## Nb (columbium) [Im-3m], suspended (110)-oriented film, 0.7 nm in thickness,, 3 atomic layers thick, top surface covered by an ordered nitrogen overlayer at 6.4 atoms nm⁻²
r2SCAN meta-GGA results
DOS(E_F) normalised by the number of atoms in the conductor: 1.05 states/(eV atom)

## fluorinated m-HfO2(001) with 7.6 bridging F/nm², C atom (bonded to 2 O and C) of intact adsorbed acetic acid, coverage 0.95 × 10¹⁴ cm⁻²
PBEsol ΔSCF on r2SCAN+rVV10 geometries results
remark: not checked against measurements; one of several forms of this termination; the surface is metastable, as it has a lower form; less sure, as electrons probably drifted into a level that the hole pulls down
C 1s core-level shift (CLS) from the line of C with bonds to 2 O and to C in gas-phase AcOH: -0.10 eV

## TiN(111), with a full layer of NH in the places of the next N, C atom (bonded to 3 H and C; one of 2 alike) of intact adsorbed AlMe2(OiPr), coverage 1.08 per nm²
r2SCAN ΔSCF on r2SCAN+rVV10 geometries results
remark: not checked against measurements; an idealized termination
initial-state part of the C 1s shift (relative to C bonded to 3 H and C in gaseous AlMe2(OiPr), after adding the adsorbate-free surface's work function): -1.06 eV

## oxygen vacancy (V_O) close to the interface between amorphous La2O3 and amorphous SiO2, depth 4.9 Å in a-La2O3 from interface 2, site with 4 La bonds, Fermi level at the a-La2O3 valence-band maximum, referenced to O2 molecules
r2SCAN meta-GGA results
remark: one site in one model; not checked against measurements
defect formation energy E_f for q = +1: 3.12 eV
defect formation energy E_f for q = 0: 6.69 eV

## amorphous ternary oxide containing indium and gallium in a mole ratio of 1 to 1, O atom (bonded to 3 In and 1 Ga; 3.94 Å from the defect) at interstitial H (charge +1; as a hydroxyl; nearest metals Ga at 2.3 Å, Ga at 2.5 Å, In at 2.7 Å, In at 2.8 Å and Ga at 3.3 Å)
r2SCAN meta-GGA results
remark: such values missed their lab check; a learned potential made the glass; includes a lasting rearrangement of the glass
oxygen-17 quadrupolar coupling C_Q: 1.29 MHz
quadrupole asymmetry parameter η: 0.26

## amorphous InGaZnO4 with a surface OH density of 6.9 nm⁻², O atom (in Cl2HOSi; bonded to H and Si; donating an H bond to O) of the adsorbed product of the step O-SiCl3* + H2O → O-SiCl2(OH)* + HCl (earlier: SiCl4 binds at O-H and loses Cl as HCl), coverage 0.86 × 10¹⁴ cm⁻²
r2SCAN+rVV10 results
remark: one small patch, and a learned potential made the glass; the surface is metastable, as it has a lower form; the product may have lower forms
O–H bond length: 1.00 Å
O–Si bond length: 1.60 Å
H···O distance of the donated hydrogen bond: 1.64 Å
height h above the top non-H atom of the adsorbate-free slab: 1.2 Å

## amorphous SiO2 with 4.1 F per nm², etch step (*O)3SiF + HF(g) + HF(g) → (*O)2SiF2 + *OH + HF(g) (HF breaking the Si-O back bond, with a second HF as the proton's relay), at the Si that starts bonded to F at 1.56, O at 1.61, O at 1.62 and O at 1.64 Å, whose 1.64 Å bond breaks, 1.45 nm² cell
HSE06-D3(BJ)//r2SCAN+rVV10 with a CCSD(T) cluster correction results
remark: not checked against measurements; one patch of a glass that a learned potential made; one site of one small amorphous model; the surface is metastable, as it has a lower form
co-adsorption energy of the two reactant molecules (negative if bound): -0.58 eV
E_rxn (non-interacting products minus non-interacting reactants): -1.18 eV
relative energy of the adsorbed product state (separated reactants = 0): -1.49 eV
E_des of the gaseous product: 0.31 eV

## TaN (tantalum(III) nitride) [P-62m], Y_{Ta}, most favorable crystallographically distinct site, rich conditions limited only by the pure elements or spontaneous vacancies, no other intermetallics or compounds included
RPBE on r2SCAN geometries results
remark: not checked against measurements; may not be converged with the cell's size
solution energy of Y under Ta-rich conditions, relative to bulk Y: -0.57 eV
solution energy of Y under N-rich conditions, relative to bulk Y: -2.54 eV

## GaAs (gallium monoarsenide) [F-43m], oxygen interstitial at the Ga-core 90-degree Shockley partial, Burgers vector 1/6⟨112⟩, line along ⟨110⟩, glide plane (111), core structure: glide set, with the double-period reconstruction, one defect per 16.0 Å of line
r2SCAN meta-GGA results
distance between oxygen and its closest atom in the bulk, charge 0: 1.75 Å
Löwdin charge of O in the bulk, charge state 0: -0.73 e
ΔV_rel (bulk, q = 0): 13.2 Å^3

## zircon (ZrSiO4), Mn_{Si}, Δμ_i = 0 for all elements, relative to the elemental phases
r2SCAN with HSE06 band edges results
remark: not checked against measurements
E_form (E_F at midgap): 4.53 eV
stable charge state q at midgap E_F: 0.00 e

## reaction Co(EtCp)* → Co(cyclo[C(CHCH3)CHCHCHCH])* + H* on Co/Si-terminated CoSi2(110)
harmonic transition-state theory on RPBE//rev-vdW-DF2 results
base-10 logarithm of the forward reaction rate constant in s⁻¹ at 200 °C: 1.8
base-10 logarithm of the forward reaction rate constant in s⁻¹ at 300 °C: 3.7
base-10 logarithm of the forward reaction rate constant in s⁻¹ at 400 °C: 5.0

## ZnO [P63mc], Sn on Zn's site at the threading edge (a-type) dislocation, Burgers vector 1/3⟨11-20⟩, line along [0001], glide plane (1-100), core structure: 8 ring, one defect per 10.4 Å of line
HSE06 on r2SCAN geometries results
remark: the same calculation in r2SCAN missed its lab check in Si
segregation energy to the dislocation with E_F at VBM + 0.21 eV, sign chosen so that positive means attraction: 1.14 eV
segregation energy to the dislocation with E_F at VBM + 2.45 eV, sign chosen so that positive means attraction: 1.89 eV

## 6-atom Re cluster on bare C54-TiSi2(001), lowest-energy geometry found, no chemical reaction with the support
r2SCAN+rVV10 results
remark: this method missed its lab check; rests on an intact structure that is metastable against reacting with the surface; the thin slab distorts; the surface is metastable, as it has a lower form
binding energy per atom relative to isolated adatoms (positive = bound): 0.81 eV
E_detach (one atom to an isolated adatom): 0.51 eV
energy per metal atom referenced to the bulk phase of the metal: 1.54 eV
binding energy per atom relative to free atoms (positive = bound): 6.42 eV
dissociation energy into adsorbed 4-atom and 2-atom clusters: 0.42 eV
dissociation energy into adsorbed 3-atom and 3-atom clusters: 1.97 eV

## ZnMgSe2 [P-4m2], Ru_{i}, ordered alloy
r2SCAN+rVV10 results
remark: the spin is unsure; a lower state may be missing
m_loc(Ru), q = -1, PAW-sphere projection: 0.89 Bohr magnetons

## organosilicate glass (SiCOH) with 25% of the bridging O atoms replaced by CH2 (Si32C16O48H32 supercell), reaction Si-C + H2S → Si-SH + H-C of one molecule with one Si-C bond, attack at the Si of one SiO2C2 unit, 1.85 Å bond taken as typical, leaving C attached to 2 H and 2 Si at 110°, 110° and 111° to this bond
r2SCAN+rVV10 results
remark: this method missed its lab check on reaction energies; the glass is a bond-switching model
Δ_rG at 25 °C and gas partial pressures of 1 bar each: 0.96 eV
Δ_rG at 400 °C and gas partial pressures of 1 bar each: 1.55 eV
Δ_rG at 900 °C and gas partial pressures of 1 bar each: 2.29 eV

## gas-phase silylation Rh(hfac)(CO)2 + SiH2Cl2 → Rh(SiHCl2)(CO)2 + Hhfac, Hhfac: hexafluoroacetylacetone (enol), hfac: hexafluoroacetylacetonate
ωB97X-D3(BJ) results
Rh–O bond distance (reacting bond, first reactant): 2.05 Å
Mayer's bond order for the reacting rhodium-oxygen bond in the first-listed reactant: 0.74
Rh partial charge in the first reactant (Hirshfeld scheme): 0.25 e
separation between the H and Si atoms of the second reactant's reacting bond: 1.47 Å
Mayer bond order (MBO) of the reactive H–Si bond in the second reactant: 0.94

## S adsorbed on clean Mo(211), coverage 12.4 nm⁻², surface unit cell of 0.97 nm²
r2SCAN+rVV10 results
remark: a rebuilt layer, which a real surface needn't reach; from a provisional projection; r2SCAN+rVV10's magnetism here may be an artefact
mean S-Mo ICOHP for added sulfur bonded to 4 Mo: -2.81 eV
average S–Mo ICOBI of added S atoms coordinated to 4 Mo: 0.46

## α-aluminum(III) oxide [R-3c], nearest-neighbor Ga_{Al}–v_{Al} pair, charge 0, spin 3/2, about C1 symmetry, nucleus: O with 4 Al at 1.86 to 2.07 Å, 5.56 Å from the atom with the most spin
PBEsol on HSE06 geometries results
remark: a state with opposed spins is lower; the ground state is unsure
Fermi contact hyperfine coupling a_iso of ¹⁷O: -8.27 MHz
¹⁷O anisotropic HFCC A_aniso (A∥ = A_iso + 2A_aniso): -8.59 MHz
nuclear quadrupole coupling constant of ¹⁷O: 3.31 MHz
∫(ρ↑ − ρ↓) dV over the atom's Voronoi cell: 0.157 electrons

## interstitial O near the SiO2/Si(001) interface with 1.5% in-plane biaxial tension, 5.1 Å past interface 2 into the amorphous SiO2, for q = 0 bound to 1 O + 1 Si, for q = -2 bound to 2 Si
HISS results
remark: one site in one model; one charge is only metastable; the defect moves or rebonds away from this site; not converged with the cell's size; its depth differs with its charge; the same calculation in HSE06 missed its lab check
thermodynamic transition level ε(-1/-2) relative to the Si valence band maximum: 1.19 eV

## unsupported 8-cation-layer Hf0.5Zr0.5O2 (011) slab cleaved from the monoclinic P21/c phase, alternating Hf/Zr layers, coverage of 3 NH3 per 38 Å² surface cell on each side
r2SCAN+rVV10 results
remark: not checked against measurements; sensitive to the arrangement of H
Δd_1,2/d_bulk (cation layers counted from the higher-vacuum-level face): -3.0 %
Δd_2,3/d_bulk (cation layers counted from the higher-vacuum-level face): 1.1 %
Δd_3,4/d_bulk (cation layers counted from the higher-vacuum-level face): -0.2 %
Δd_4,5/d_bulk (cation layers counted from the higher-vacuum-level face): 0.5 %
Δd_5,6/d_bulk (cation layers counted from the higher-vacuum-level face): 0.1 %
Δd_6,7/d_bulk (cation layers counted from the higher-vacuum-level face): 0.5 %

## amorphous In-Zn oxide (In:Zn = 1:2), Zn atom (bonded to 4 O; 3.10 Å from the defect) at an O vacancy (charge +2; the missing O was bonded to 2 In and 2 Zn; nearest metals Zn at 2.2 Å, In at 2.5 Å, In at 2.6 Å, Zn at 2.7 Å and Zn at 3.1 Å)
HSE06 on r2SCAN geometries results
remark: such values missed their lab check; a learned potential made the glass; the sign means little, as η is near 1
electric quadrupole interaction constant C_Q(⁶⁷Zn): 17.2 MHz

## gaseous Sn(vinyl)2, name: divinyltin
binary-encounter-Bethe (BEB) theory on G0W0 levels//ωB97X-D3(BJ) results
remark: not checked against measurements
E(σ_max) for electron-impact ionization: 62 eV

## O_i near the SiO2/GaN(1-100) interface, 0.7 Å deep in a-SiO2 from interface 1, coordination 2 Ga + 1 Si (q = +2), 1 Ga + 1 Si (q = -2)
r2SCAN meta-GGA results
remark: one site in one model; includes a wider rearrangement of the stack; the defect moves or rebonds away from this site; the same calculation in HSE06 missed its lab check
+2/+1 CTL relative to the GaN VBM: 0.42 eV
+1/0 CTL relative to the GaN VBM: 0.55 eV

## clean Rh(111), band of the symmetric C-H stretch of CH3 bonded to Si (3 modes per cell) at the reacting site after the step SiMe3(NMe2) → SiMe3* + NMe2*, 1.0 nm² supercell
rev-vdW-DF2 results
remark: such values missed their lab check in r2SCAN+rVV10; the product may have lower forms
intensity-weighted centroid of the harmonic frequencies: 2899 1/cm

## reaction of BBrI2 with HI to form BI3 and HBr in the gas phase
PBE0-D3(BJ)//ωB97X-D3(BJ) results
remark: the same calculation in ωB97M-V missed its lab check on activation energies
activation enthalpy at 298 K relative to the separated reactants on the singlet surface: 67.7 kJ/mol

## glassy Ga2O3, O atom (bonded to 3 Ga; 3.50 Å from the defect) at interstitial H (charge -1; as a hydroxyl; nearest metals Ga at 2.5 Å, Ga at 2.6 Å, Ga at 3.1 Å, Ga at 3.1 Å and Ga at 3.2 Å)
LAK on r2SCAN geometries results
remark: such values missed their lab check; a learned potential made the glass; metals trap two of the electrons; includes a lasting rearrangement of the glass
oxygen-17 quadrupolar coupling C_Q: 5.06 MHz

## Al3Os2 [I4/mmm], suspended (001)-oriented film, 2.83 nm in thickness,, 20 atomic layers thick, terminated on each side by Al 1.26 Å above the next Os plane before relaxation, current in the [110] direction at 300 K
r2SCAN meta-GGA results
remark: not checked against measurements
ballistic conductance per unit width at E − E_F = -0.2 eV: 26.1 G₀/nm
ballistic conductance per unit width at E − E_F = -0.1 eV: 21.9 G₀/nm
ballistic conductance per unit width at E − E_F = +0.1 eV: 17.2 G₀/nm
ballistic conductance per unit width at E − E_F = +0.2 eV: 15.6 G₀/nm

## SiH3/m-ZrO2(-111) (clean surface), intact molecule, surface coverage 0.75 nm^-2
r2SCAN+rVV10 results
shortest Si-O bond length between adsorbate and surface: 1.63 Å
largest change in d(Si–H) from the free to the adsorbed molecule: 0.014 Å

## aqueous cleavage of the Si-Si bond of SiF-Si at a corner of a ten-atom cage cut from silicon and capped with H, as on a (111) face (a cluster model of silicon) by F⁻ with NH4⁺, extra explicit H2O: 3, etchant: 1 mol/L, preassociated, mechanism: associative
ωB97M-V/SMD//B3LYP-D4 results
remark: this method missed its lab check
relative electronic energy of the product complex (separated reactants set to zero): -134.0 kJ/mol

## the second transition state in the aqueous cleavage of the Si-O bond of Si(OH)F2-OSiH3 (a cluster model of SiO2) by H3PO4, 2 further explicit waters, etchant at 1 mol/L, associative path; at this point: H transfer
ωB97M-V/SMD//B3LYP-D4 results
Si–O(leaving group) Wiberg bond index: 0.46
net atomic charge of the silicon centre from intrinsic atomic orbitals: 1.98 e
leaving O atom charge (IAO): -0.91 e

## Pb2ZrTiO6 [R3m], interstitial Pt
r2SCAN with HSE06 band edges + a hydrogenic model with r2SCAN's band mass results
remark: a lower state may be missing; spin-orbit coupling matters here, and is left out; less sure for a partly filled d or f shell; the host's gap is unsure
(+1/0) CTL above the VBM: 3.88 eV
donor ionization energy (+1/0): 0.00 eV

## cleavage of the Al–As bond by H3PO4 in water for the AlCl2(H2O)-AsH2 cluster model of AlAs, 3 additional explicit waters, etchant concentration 1 mol/L, via initial coordination of the entering group to the metal
ωB97M-V/C-PCM//B3LYP-D4 results
remark: this method missed its lab check; the metal has fewer neighbors than in many solids, so may react far more easily than its film; the metal may hold too few waters; ωB97M-V's barriers on metals are below measured ones
Δ‡G at 25 °C (greatest increase from the reactants or any preceding local minimum): 65.2 kJ/mol
log₁₀(k_TST/s⁻¹) per bond (25 °C, [etchant] = 1 M): 1.4